Simulation summary

the reaction CNH2* → NH2* + C* on Al-terminated θ-CuAl2(001) was studied in harmonic transition-state theory on rev-vdW-DF2 (remark: this method missed its lab check on barriers), where its log10(k_f/s⁻¹) at 200 °C equals 5.6, its log10(k_f/s⁻¹) at 300 °C equals 7.0, its log10(k_f/s⁻¹) at 400 °C equals 8.0 and its log10 of the reverse rate coefficient in s⁻¹ per surface site at 300 °C, for unit coverages of the reacting species equals -2.5.
Within harmonic transition-state theory on r2SCAN+rVV10//rev-vdW-DF2, the reaction Ru(acac)2(CO)2* → Ru(acac)2(CO)* + CO* on Ru/Si-terminated CsCl-type RuSi(110) (acac: acetylacetonate) (remark: the same calculation in rev-vdW-DF2 missed its lab check on barriers) is found to have a log10(k_f/s⁻¹) at 200 °C of 10.1, a log10(k_f/s⁻¹) at 300 °C of 10.5, a log10(k_f/s⁻¹) at 400 °C of 10.8, a log10 of the reverse rate coefficient in s⁻¹ per surface site at 300 °C, for unit coverages of the reacting species of -3.6 and a common logarithm of the reaction probability per molecule striking the surface from the gas at 300 °C of -0.3.
Within harmonic transition-state theory on r2SCAN+rVV10//rev-vdW-DF2, scission of surface-bound SiH2N(CH3)2 into surface-bound N(CH3)2 and SiH2 on the Co/Si termination of CoSi(100) (remark: the same calculation in rev-vdW-DF2 missed its lab check on barriers; the slab's lower magnetic state isn't used; further bonds break past the saddle) is found to have a log10(k_f/s⁻¹) at 200 °C of -0.4, a log10(k_f/s⁻¹) at 300 °C of 2.2, a log10(k_f/s⁻¹) at 400 °C of 4.1 and a log10 of the reverse rate coefficient in s⁻¹ per surface site at 300 °C, for unit coverages of the reacting species of 4.1.
the reaction CH3Cl* → CH3* + Cl* on Co/Si-terminated CoSi2(110) was studied in harmonic transition-state theory on rev-vdW-DF2 (remark: this method missed its lab check on barriers), where its log10(k_f/s⁻¹) at 200 °C equals 2.2, its log10(k_f/s⁻¹) at 300 °C equals 4.1, its log10(k_f/s⁻¹) at 400 °C equals 5.5, its log10 of the reverse rate coefficient in s⁻¹ per surface site at 300 °C, for unit coverages of the reacting species equals -6.1 and its common logarithm of the reaction probability per molecule striking the surface from the gas at 300 °C equals -6.7.
Within harmonic transition-state theory on optB88-vdW//rev-vdW-DF2, the reaction Ru(C2H5)Cp(CO)2* → RuCp(CO)2* + C2H5* on Ru(0001) precovered with 7.5 H per nm² (A = 1.59 nm²) (remark: the same calculation in rev-vdW-DF2 missed its lab check on clean surfaces' barriers; may be too fast, as any rise to the separated fragments isn't counted) is found to have a log10(k_f/s⁻¹) at 200 °C of 6.9, a log10(k_f/s⁻¹) at 300 °C of 8.0, a log10(k_f/s⁻¹) at 400 °C of 8.7 and a log10 of the reactive sticking coefficient at 300 °C, neglecting site blocking by the layer of 0.0.
the reaction MoOCl4* → MoCl4* + O* on Mo(110) precovered with 5.3 Cl per nm² (1.12 nm² cell) was studied in harmonic transition-state theory on r2SCAN+rVV10//rev-vdW-DF2 (remark: the same calculation in rev-vdW-DF2 missed its lab check on clean surfaces' barriers; the layer rearranges into a higher form than its reference, and a lower one may exist; it may split as it lands; the saddle has no imaginary mode on a rigid slab; the barrier may be too low, as DFT didn't follow the whole path), where its log10(k_f/s⁻¹) at 200 °C equals 8.3, its log10(k_f/s⁻¹) at 300 °C equals 9.1, its log10(k_f/s⁻¹) at 400 °C equals 9.6 and its log10 of the reverse rate coefficient in s⁻¹ per surface site at 300 °C, for unit coverages of the reacting species equals -0.2.
Within harmonic transition-state theory on optB88-vdW//rev-vdW-DF2, CH2NH* → CH2N* + H* on Ir(111) (remark: the same calculation in rev-vdW-DF2 missed its lab check on barriers) is found to have a log10(k_f/s⁻¹) at 200 °C of 1.1, a log10(k_f/s⁻¹) at 300 °C of 3.3, a log10(k_f/s⁻¹) at 400 °C of 4.8, a log10 of the reverse rate coefficient in s⁻¹ per surface site at 300 °C, for unit coverages of the reacting species of 2.1 and a common logarithm of the reaction probability per molecule striking the surface from the gas at 300 °C of -0.2.
Within harmonic transition-state theory on rev-vdW-DF2, the decomposition of surface-bound O2 to 2 surface-bound oxygen atoms on Rh(111) already carrying 4.0 Cl per nm² (A = 1.01 nm²) (remark: this method missed its lab check on clean surfaces' barriers) is found to have a log10(k_f/s⁻¹) at 200 °C of 11.1, a log10(k_f/s⁻¹) at 300 °C of 11.4, a log10(k_f/s⁻¹) at 400 °C of 11.6 and a log10 of the reverse rate coefficient in s⁻¹ per surface site at 300 °C, for unit coverages of the reacting species of -7.4.
the reaction Mo(N(CH3)2)3* → Mo(N(CH3)2)2* + N(CH3)2* on Si-terminated tetragonal MoSi2(112) was studied in harmonic transition-state theory on r2SCAN+rVV10//rev-vdW-DF2 (remark: the same calculation in rev-vdW-DF2 missed its lab check on barriers; the surface itself rearranges; the barrier may be too low, as DFT didn't follow the whole path), where its log10(k_f/s⁻¹) at 200 °C equals 5.4, its log10(k_f/s⁻¹) at 300 °C equals 6.8, its log10(k_f/s⁻¹) at 400 °C equals 7.8 and its log10 of the reverse rate coefficient in s⁻¹ per surface site at 300 °C, for unit coverages of the reacting species equals -4.6.
Within harmonic transition-state theory on optB88-vdW//rev-vdW-DF2, the reaction AlH3Cl* + TiCl3* → TiHCl3* + AlH2Cl* on Al-terminated γ-TiAl(110) (remark: the same calculation in rev-vdW-DF2 missed its lab check on barriers; a bond is so stretched that an adsorbate may be little more than its pieces) is found to have a log10 k_fwd (s⁻¹ per site, unit coverages) at 200 °C of 11.5, a log10 k_fwd (s⁻¹ per site, unit coverages) at 300 °C of 11.7, a log10 k_fwd (s⁻¹ per site, unit coverages) at 400 °C of 11.9 and a log10 of the reverse rate coefficient in s⁻¹ per surface site at 300 °C, for unit coverages of the reacting species of 10.2.
Within harmonic transition-state theory on optB88-vdW//rev-vdW-DF2, *CH2CH + *O → *CH2C + *OH on Pt(111) (remark: the same calculation in rev-vdW-DF2 missed its lab check on barriers) is found to have a log10 k_fwd (s⁻¹ per site, unit coverages) at 200 °C of -0.2, a log10 k_fwd (s⁻¹ per site, unit coverages) at 300 °C of 2.2, a log10 k_fwd (s⁻¹ per site, unit coverages) at 400 °C of 3.9 and a log10 of the reverse rate coefficient in s⁻¹ per surface site at 300 °C, for unit coverages of the reacting species of 0.4.
the surface reaction CH3I_ads → CH3_ads + I_ads on NiAl(110), Al/Ni termination was studied in harmonic transition-state theory on r2SCAN+rVV10//rev-vdW-DF2 (remark: the same calculation in rev-vdW-DF2 missed its lab check on barriers), where its log10(k_f/s⁻¹) at 200 °C equals 11.0, its log10(k_f/s⁻¹) at 300 °C equals 11.5, its log10(k_f/s⁻¹) at 400 °C equals 11.9, its log10 of the reverse rate coefficient in s⁻¹ per surface site at 300 °C, for unit coverages of the reacting species equals 0.8 and its common logarithm of the reaction probability per molecule striking the surface from the gas at 300 °C equals 0.0.